DFT results

compound & symmetry & method & result \\
\hline
CuNi₃Ca₂SiGe & P3m1 & MACE-MPA-0 (machine-learned potential) & C44 22.22 GPa; Poisson's ratio from the Hill-averaged bulk and shear moduli 0.277; vL (polycrystal) 5.076 km s⁻¹; S-wave velocity of the polycrystalline material 2.819 km s⁻¹; θD from the mean sound velocity 358.0 K \\
MoW₄Ge₃ & I4/mcm & PET-MAD-S 1.6 (machine-learned potential) & C44 81.43 GPa; Poisson's ratio from the Hill-averaged bulk and shear moduli 0.302; vL (polycrystal) 4.936 km s⁻¹; S-wave velocity of the polycrystalline material 2.631 km s⁻¹; θD from the mean sound velocity 354.6 K \\
Ni₇Mo & P6̄m2 & EAM (force field) & C44 42.07 GPa; Poisson's ratio from the Hill-averaged bulk and shear moduli 0.368; vL (polycrystal) 4.791 km s⁻¹; S-wave velocity of the polycrystalline material 2.188 km s⁻¹; θD from the mean sound velocity 325.1 K \\
HfAgBaNaS₄ & I4̄ & DFT (PBEsol) & C44 8.40 GPa; shear modulus (VRH average) 12.26 GPa; modulus of elasticity (Hill average) 33.71 GPa; Poisson's ratio from the Hill-averaged bulk and shear moduli 0.375; vL (polycrystal) 3.570 km s⁻¹; S-wave velocity of the polycrystalline material 1.597 km s⁻¹ \\
Pd₃Ca₂As & R3̄m & PET-OMat-S (machine-learned potential) & C44 16.07 GPa; Poisson's ratio from the Hill-averaged bulk and shear moduli 0.370; vL (polycrystal) 4.075 km s⁻¹; S-wave velocity of the polycrystalline material 1.853 km s⁻¹; θD from the mean sound velocity 231.8 K \\
VCo₂Si₂ & I4/mmm & PET-OMat-S (machine-learned potential) & C44 47.64 GPa; Poisson's ratio from the Hill-averaged bulk and shear moduli 0.353; vL (polycrystal) 6.713 km s⁻¹; S-wave velocity of the polycrystalline material 3.200 km s⁻¹; θD from the mean sound velocity 461.6 K \\
PuCaO₄ & R3̄m & DFT (PBEsol) & C44 85.78 GPa; Poisson's ratio from the Hill-averaged bulk and shear moduli 0.353; vL (polycrystal) 5.170 km s⁻¹; S-wave velocity of the polycrystalline material 2.462 km s⁻¹; θD from the mean sound velocity 357.6 K \\
Hf2N2Se & P63/mmc & SevenNet-l3i5 (machine-learned potential) & C44 55.36 GPa; Poisson's ratio from the Hill-averaged bulk and shear moduli 0.333; vL (polycrystal) 4.720 km s⁻¹; S-wave velocity of the polycrystalline material 2.364 km s⁻¹; θD from the mean sound velocity 319.8 K \\
Zr₆N & P3̄1m & SevenNet-0 (machine-learned potential) & C44 16.49 GPa; Poisson's ratio from the Hill-averaged bulk and shear moduli 0.420; vL (polycrystal) 4.062 km s⁻¹; S-wave velocity of the polycrystalline material 1.509 km s⁻¹; θD from the mean sound velocity 184.1 K \\
AuFe₂Sc₃ & P4/mmm & PET-OMat-S (machine-learned potential) & C44 35.37 GPa; Poisson's ratio from the Hill-averaged bulk and shear moduli 0.342; vL (polycrystal) 4.523 km s⁻¹; S-wave velocity of the polycrystalline material 2.216 km s⁻¹; θD from the mean sound velocity 290.2 K \\
In₄As₃Sb & P4̄m2 & r2SCAN meta-GGA & C44 34.24 GPa; Poisson's ratio from the Hill-averaged bulk and shear moduli 0.290; empirically estimated Vickers hardness 3.927 GPa; vL (polycrystal) 3.980 km s⁻¹; S-wave velocity of the polycrystalline material 2.165 km s⁻¹; θD from the mean sound velocity 231.1 K \\
Al4B2P5Sb & P3m1 & PET-OMat-S (machine-learned potential) & C44 31.05 GPa; Poisson's ratio from the Hill-averaged bulk and shear moduli 0.307; empirically estimated Vickers hardness 5.584 GPa; vL (polycrystal) 6.668 km s⁻¹; S-wave velocity of the polycrystalline material 3.519 km s⁻¹; θD from the mean sound velocity 440.3 K \\
FePtZnCu & I-4m2 & MACE-MPA-0 (machine-learned potential) & C44 72.35 GPa; Poisson's ratio from the Hill-averaged bulk and shear moduli 0.358; vL (polycrystal) 4.487 km s⁻¹; S-wave velocity of the polycrystalline material 2.112 km s⁻¹; θD from the mean sound velocity 296.8 K \\
Ag₃Pt₂ & I4/mmm & SevenNet-0 (machine-learned potential) & C44 33.43 GPa; Poisson's ratio from the Hill-averaged bulk and shear moduli 0.412; vL (polycrystal) 3.498 km s⁻¹; S-wave velocity of the polycrystalline material 1.354 km s⁻¹; θD from the mean sound velocity 178.3 K \\
CsCuF4 & P4/mmm & SevenNet-0 (machine-learned potential) & C44 14.51 GPa; Poisson's ratio from the Hill-averaged bulk and shear moduli 0.295; vL (polycrystal) 4.019 km s⁻¹; S-wave velocity of the polycrystalline material 2.167 km s⁻¹; θD from the mean sound velocity 283.3 K \\
SnAlSb & P3̄m1 & MACE-MPA-0 (machine-learned potential) & C44 7.99 GPa; Poisson's ratio from the Hill-averaged bulk and shear moduli 0.378; empirically estimated Vickers hardness 1.766 GPa; vL (polycrystal) 3.612 km s⁻¹; S-wave velocity of the polycrystalline material 1.601 km s⁻¹; θD from the mean sound velocity 168.7 K \\